Crystal; Symmetry; System; Method; Remark; Result
the gas-phase dissociation ZrF4(C2H4) → ZrF4 + C2H4; -; -; CCSD(T)//ωB97X-D3(BJ); not checked against measurements; bond dissociation energy D_0 0.31 eV
low-cristobalite SiO2(101) (single-silanol coverage: 4.9 nm⁻²); -; "band of the Si-O stretch of OH bonded to Si (mixed with the bend of OH bonded to Si; motion of the slab's own bonds; 5 modes per cell) at the reacting site before the step Y-O-H* + HfCl4 → Y-O-HfCl3* + HCl (earlier: YCp3 binds at O-H and loses Cp as CpH, then H2O replaces the grafted group's Cp with OH, releasing CpH (twice)), 1.6 nm² cell"; rev-vdW-DF2; one OH had gained or lost an atom beforehand, which the equation doesn't show; mean bond length ⟨r⟩ of the stretching bonds 1.645 Å
rhombohedral LaAlO3; R-3c; Rh on La's site; DD-RSH-CAM; a charge may not be stable; q_min (lowest stable charge state) -3 e
SrTiO3-based perovskite alloy with 4 Ba on the Sr sublattice and 4 Zr on the Ti sublattice per 8 formula units; -; one quasi-random cell, stress-free, space group P1, pseudocubic axes a ≤ b ≤ c; DFT-LDA; "not checked against measurements; omits the quantum motion that keeps real SrTiO3 non-polar; includes local shifts around the defects"; "average polar shift of Ti in the a direction 0.052 Å; mean Ti polar displacement along the b axis 0.109 Å; c component of the average Ti polar displacement 0.062 Å"
the reaction Ni(CH2CHCH2)2* → Ni(CH2CHCH2)* + CH2CHCH2* on Ni/Si-terminated NiSi(111) precovered with 7.8 Ni per nm²; -; 1.16 nm² cell; RPBE//rev-vdW-DF2; "the barrier may be far too high, as the path may not begin at the reactant's lowest pose; it binds differently on the clean surface"; difference in gas-referenced transition-state energy between the covered and clean surfaces (covered − clean) -0.77 eV
Y_1 on Al(100); -; -; r2SCAN+rVV10; -; energy change on swapping places with a surface atom -1.126 eV
zirconium silicate; I41/amd, #141; vacancy on the O sublattice complexed with a F-on-O substitution, charge -2, spin 1/2, about Cs symmetry, nucleus: F with 2 Zr at 2.08 to 2.26 Å, part of the defect, 4.32 Å from the atom with the most spin; HSE06 hybrid DFT; in a test radical the isotropic part was over 25% off the all-electron value; "¹⁹F principal hyperfine coupling constant (smallest in magnitude) -32.8 MHz; middle-magnitude ¹⁹F HFC tensor principal component -36.0 MHz; largest-magnitude principal value of the ¹⁹F hyperfine tensor -46.0 MHz; core-polarization contribution to the isotropic ¹⁹F hyperfine constant 1.61 MHz"
atomic H adlayer on Rh(100); -; 1.16 nm² cell; r2SCAN+rVV10//rev-vdW-DF2; -; "integral formation energy per adsorbate at 16.3 nm⁻², referred to gaseous H2 -0.58 eV; integral formation energy per adsorbate at 21.5 nm⁻², referred to gaseous H2 -0.54 eV; integral formation energy per adsorbate at 23.2 nm⁻², referred to gaseous H2 -0.52 eV"
non-crystalline InGaZnO4 formed by cooling at 3 kelvin per picosecond; -; "O atom (neighbours Zn at 1.99 Å (which has 4 O), In at 2.04 Å (4 O), In at 2.10 Å (5 O); 2.31 Å from the defect) at an O vacancy (charge +2; the missing O was bonded to 2 In, 1 Ga and 1 Zn; nearest metals In at 2.3 Å, Zn at 2.4 Å, In at 2.4 Å, Ga at 2.7 Å and Zn at 3.2 Å), 1 eV broadening, energy scale calibrated to ZnO's measured peak"; r2SCAN with half a core hole; "such values missed their lab check; a learned potential made the glass"; "rising-edge energy at 0.25 Mb in the O K-edge absorption spectrum 530.35 eV; center of gravity of the O K-edge absorption from 528 to 548 eV 538.10 eV; O K-edge XAS peak position (1st of 4 peaks) 532.8 eV; position of the 2nd of 4 oxygen K-edge absorption peaks 535.2 eV; O K-edge XANES peak position (peak 3 of 4) 537.9 eV; position of the 4th of 4 absorption peaks at the O K edge 542.6 eV"
amorphous In-Ga-Zn-O (In:Ga:Zn = 3:2:1); -; In atom (bonded to 6 O at 2.07 to 2.26 Å), defect-free, quenched sample 8; HSE06 on r2SCAN geometries; "such values missed their lab check, which had only other elements; a learned potential made the glass"; ¹¹⁵In NQCC (C_Q) 155 MHz
m-zirconium dioxide; -; Y-on-Zr substitution complexed with a Hf-on-Zr substitution, charge +1, spin 1, about C1 symmetry, nucleus: Hf with 7 O at 2.04 to 2.26 Å, part of the defect, 3.83 Å from the atom with the most spin; r2SCAN on HSE06 geometries; the isotropic part lacks core polarization; "isotropic hyperfine coupling constant of ¹⁷⁷Hf -0.08 MHz; dipolar ¹⁷⁷Hf hyperfine coupling constant T (A∥ = a_iso + 2T) 0.04 MHz"
initially adsorbate-free TiN(100) slab with H added at an areal density of 11.2 nm⁻²; -; recoil ejection of TiH from the surface, kick along the outward normal to the group TiH as a whole, which has 4 Ti-N and 1 Ti-H bonds to the surface and whose Ti lies 2.67 Å below the highest atom, 0.71 nm² cell at 0 K; r2SCAN molecular dynamics; "not checked against measurements; it passes close to another atom"; "recoil ejection threshold 8.63 eV; threshold recoil energy normalized to the frozen-atom removal energy 1.09"
Al(C2H5)2(dmap) adsorbed on Al/Cu-terminated η2-CuAl(001) (axes b < c < a); -; dmap: 1-dimethylamino-2-propoxide; detailed balance with unit sticking on optB88-vdW//rev-vdW-DF2; the same calculation in rev-vdW-DF2 missed its lab check on binding energies; "log10(k_des/s⁻¹) at 200 °C -3.9; log10(k_des/s⁻¹) at 300 °C 0.1; log10(k_des/s⁻¹) at 400 °C 2.9"
zinc-blende InP; F-43m; Cd on In's site next to N on P's site, charge -1, C3v symmetry, local vibrational mode: the 2nd highest of 2; r2SCAN meta-GGA; -; isotopic shift in harmonic frequency on replacing the defect's ¹⁴N with ¹⁵N -11.7 cm⁻¹
Si–N scission reaction between F⁻ and a water-solvated silicon nitride cluster (SiF3-N(SiH3)2); -; 6 further explicit waters, etchant at 1 mol/L, associative path; PBE0-D3(BJ)/SMD//B3LYP-D4; "this method missed its lab check; no saddle was found, so a constrained structure stands in for it"; G(TS1) − G(separated reactants) for Si–F formation at 25 °C 25.5 kJ/mol
beta-gallium(III) oxide; -; H at an interstitial site complexed with a Ca-on-Ga substitution, on the Ga site with 6 O neighbours at a mean 2.00 Å, net spin 1 μB at charge +1 and 0 μB at charge 0; HSE06 + one-dimensional multiphonon theory; "the host also self-traps holes; from an extrapolated curve; near or past the s-wave limit, so it only shows fast capture; such values missed their lab check badly, and real capture can be far faster"; "direct NMP hole capture cross section, 300 K, charge state 0 4.8e-15 cm²; direct NMP hole capture cross section, 150 K, charge state 0 3.8e-15 cm²; direct NMP hole capture cross section, 450 K, charge state 0 5.8e-15 cm²; direct multiphonon hole capture coefficient at room temperature for the defect in charge state 0 2.9e-08 cm³/s; Ea(σp) near 300 K, q = 0 before capture 0.01 eV"